Simulation summary

r²SCAN run on SnV2O6 (P-31m) finished: log moment slope with log volume = 0.54, hydrostatic bulk modulus = 224 GPa